First-principles data

With SevenNet-l3i5 (machine-learned potential), we obtain for Zn7S2Te5 [R3m] a bulk modulus K of 49 GPa.
Calculations on the (001) surface of Ni4CuSe8 [F-43m] (14.8 Å film) with r²SCAN+rVV10 yield a DOS near E_F (about ±0.2 eV) of 0.533 states/eV per atom.
Calculations on Ni8In [I4/mmm] with PET-OMat-S (machine-learned potential) yield a minimum optical phonon frequency ω_min at the Γ point (imaginary modes negative) of 130.6 cm⁻¹.
Calculations on substitutional Zr on the Ta site (next to 4 Ta and 4 W) in Ta4W3 [R-3m] (1 in every 16 substituted) with r²SCAN+SOC yield an energy of substitution of 0.8 eV.
Experiment gives Y2O3 (Ia-3) a formation enthalpy of -1900 kJ/mol (298 K). Calculations on cubic Y2O3 [Ia-3] with DFT (LDA) (remark: doubtful: it includes the strain energy of another functional's geometry) yield a formation energy from the elements of -4.0 eV/atom.
With DFT-r2SCAN, we obtain for substitutional Ag on the Mn site in rock-salt MnN [Fm-3m] (1 in every 16 substituted) (remark: not the ground state) a length of lattice vector a of 4.234 Å, an average of the 6 shortest interatomic distances from the doping site of 2.298 Å and a volume change per atom of 2.855 %.
With DFT-PBEsol, we obtain for neutral C in an interstitial position in Y4SnBi2 [I-42d] (28-atom supercell) a DOS near E_F (about ±0.4 eV) of 0.708 states/eV per atom.
Calculations on a neutral missing P atom (next to 4 Al) in InAl5P6 [C222] (24-atom host supercell, chemical potentials taken from the elemental phases) with DFT-PBEsol yield a formation energy of 4.0 eV.